Computed values

formula, symmetry, system, theory, remark, result
KF, Fm-3m, "(001) surface, 10.6 Å film", SevenNet-l3i5 (machine-learned potential), -, surface energy 0.19 J/m²
In3Ga2Al3P3N5, Cm, -, DFT (r2SCAN), doubtful: it includes the strain energy of another functional's geometry, energy of mixing from In3Ga2Al3P8 and In3Ga2Al3N8 in the Cm structure 227.0 meV/atom
ordered In0.25Ga0.75Sb, P-43m, -, DFT (PBE), -, volume 31.6 Å³ per atom
TaNb2CN2, Immm, -, DFT (LDA), -, elastic Debye temperature 594.8 K
Bi2Te2Se, R3m, "freestanding sheet, number of layers: 2", HSE06@PBE, doubtful, electron affinity 4.88 eV
MoW2S3Se3, -, sheet, DFT (PBEsol), doubtful, ionization potential 5.89 eV
SrGaAl2As, P3m1, "Si substituting for Ga, 1 in 6", DFT (r2SCAN), -, lattice constant a 4.245 Å; lattice constant c 7.459 Å; mean distance from the doped site to its 4 nearest neighbours 2.503 Å; change in volume per atom -0.574 %
Ag2SnTe3(100) surface, Imm2, 6.8 Å thick layer, DFT (LDA), doubtful: it includes the strain energy of another functional's geometry, surface energy 0.38 J/m²